monoclinic Nb4Ta4AsP7 (Cm), Mo replacing Ta (MoTa) (site 2 of 4), 1 of 8 replaced
functional: r2SCAN-L
remark: doubtful: it includes the strain energy of another functional's geometry
substitution energy: 0.69 eV

HfTi5N4 (P-1), C substituting for N (next to 1 Hf and 5 Ti), 1 in 12
functional: MACE-MPA-0 (machine-learned potential)
substitution energy: 1.77 eV

MgPd4Sn2 (R-3m), Ni substituting for Pd (5-fold site), 1 in 16
functional: r2SCAN+rVV10
substitution energy: 0.97 eV

triclinic Pt4S3Se3Te2 (P1), Ga replacing Pt (GaPt) (next to 5 S and 1 Se), 1 of 8 replaced
functional: DFT (PBEsol)
remark: doubtful: it includes the strain energy of another functional's geometry
substitution energy: -0.59 eV

orthorhombic AuPt3 (Cmmm), Ag replacing Au (AgAu), 1 of 8 replaced
functional: DFT (r2SCAN)
substitution energy: -0.29 eV

Heusler GaMnCo2 (Fm-3m), Zn replacing Mn (ZnMn), 1 of 8 replaced
functional: MACE-MPA-0 (machine-learned potential)
substitution energy: 0.39 eV

cubic NiTa3 (Pm-3n), Au replacing Ni (AuNi), 1 of 8 replaced
functional: hybrid DFT (HSE06)
substitution energy: 0.06 eV

tetragonal Ag2Au9Pd (P4/mmm), Zn replacing Au (ZnAu) (site 3 of 4), 1 of 36 replaced
functional: DFT (PBEsol)
substitution energy: -0.40 eV

monoclinic Al3B2P4As (Cm), In replacing Al (InAl) (next to 1 As and 3 P), 1 of 21 replaced
functional: TM
remark: doubtful: it includes the strain energy of another functional's geometry
substitution energy: 0.99 eV

tetragonal Sr4SbAs (P4/mmm), Ba replacing Sr (BaSr), 1 of 16 replaced
functional: DFT (PBEsol)
substitution energy: 0.01 eV

InGa4P4As (Imm2), Mg substituting for Ga (site 3 of 4), 1 in 12
functional: PET-OMat-S (machine-learned potential)
substitution energy: 0.24 eV

tetragonal In4PAs2Sb (I-4), Si replacing As (SiAs) (site 2 of 2), 1 of 8 replaced
functional: DFT (PBEsol)
substitution energy: 1.34 eV

cubic Hg3MgS4 (P-43m), Cu replacing Mg (CuMg), 1 of 4 replaced
functional: r2SCAN+SOC
substitution energy: 3.09 eV

trigonal Bi2Sb4Se3Te6 (P3m1), Ti replacing Bi (TiBi) (next to 6 Te), 1 of 6 replaced
functional: DFT (LDA)
remark: doubtful: it includes the strain energy of another functional's geometry
substitution energy: -0.75 eV

monoclinic Sn6CuAu7Pd2 (Pm), Ag replacing Au (AgAu) (site 6 of 7), 1 of 14 replaced
functional: DFT (PBEsol)
substitution energy: 0.04 eV

CuAl2-type NiTa2, Pt replacing Ni (PtNi), 1 of 8 replaced
functional: AM05
remark: doubtful: it includes the strain energy of another functional's geometry
substitution energy: -0.59 eV

tetragonal GaRhRuTa (I-4m2), Ge replacing Ga (GeGa), 1 of 8 replaced
functional: DFT (PBEsol)
substitution energy: 0.40 eV

tetragonal Be4SeTe3 (P-4m2), As replacing Se (AsSe), 1 of 8 replaced
functional: AM05
remark: doubtful: it includes the strain energy of another functional's geometry
substitution energy: 1.93 eV

orthorhombic AlGa4InP6 (Pmm2), Sn replacing Ga (SnGa) (site 2 of 4), 1 of 8 replaced
functional: revTPSS
remark: doubtful: it includes the strain energy of another functional's geometry
substitution energy: 1.70 eV

orthorhombic Al3Au2PtZr2Hf (Amm2), In replacing Au (InAu), 1 of 8 replaced
functional: DFT (PBEsol)
substitution energy: 1.22 eV

chalcopyrite ZnSiP2, Rh replacing Zn (RhZn), 1 of 8 replaced
functional: r2SCAN+D3(BJ)
substitution energy: 1.05 eV

trigonal Zn3Cd5S7Se (P3m1), I replacing S (IS) (site 5 of 7), 1 of 21 replaced
functional: hybrid DFT (HSE06)
remark: doubtful: it includes the strain energy of another functional's geometry
substitution energy: 1.85 eV

triclinic ZnLa2O4 (P-1), Se replacing O (SeO) (site 4 of 4), 1 of 16 replaced
functional: DFT (PBEsol)
substitution energy: 2.30 eV

trigonal SnTaHf2S8 (P3m1), Ti replacing Hf (TiHf) (site 2 of 2), 1 of 8 replaced
functional: DFT (r2SCAN)
remark: doubtful: it includes the strain energy of another functional's geometry
substitution energy: 0.97 eV

triclinic Sn4Ge9Si3 (P1), Ga replacing Ge (GaGe) (site 7 of 9), 1 of 18 replaced
functional: r2SCAN+rVV10
substitution energy: 0.01 eV

hexagonal GaNiTi4N2 (P-6m2), Cd replacing Ga (CdGa), 1 of 4 replaced
functional: PET-OMat-S (machine-learned potential)
substitution energy: 1.18 eV

scheelite-type MoBaO4 (I4_1/a), Co replacing Mo (CoMo), 1 of 4 replaced
functional: r2SCAN+rVV10
substitution energy: 8.05 eV

L12 Co3V, Re replacing vanadium (Re_V), 1 of 8 replaced
functional: rev-vdW-DF2
remark: doubtful: it includes the strain energy of another functional's geometry
substitution energy: 0.76 eV

trigonal Al3La9N2 (P-3m1), Ga replacing Al (GaAl) (site 2 of 2), 1 of 6 replaced
functional: rev-vdW-DF2
remark: doubtful: it includes the strain energy of another functional's geometry
substitution energy: -0.23 eV

orthorhombic MgHOF (Pnma), N replacing O (NO), 1 of 8 replaced
functional: DFT (r2SCAN)
substitution energy: 5.31 eV

trigonal HgCd5SeTe5 (P3m1), Ga replacing Hg (GaHg), 1 of 4 replaced
functional: DFT (LDA)
remark: doubtful: it includes the strain energy of another functional's geometry
substitution energy: 0.20 eV

orthorhombic NiSi (Pmmn), Pd replacing Ni (PdNi), 1 of 16 replaced
functional: PET-OMat-S (machine-learned potential)
remark: doubtful: it relaxed to a cell whose proportions differ from the given one's by over 8%
substitution energy: 0.25 eV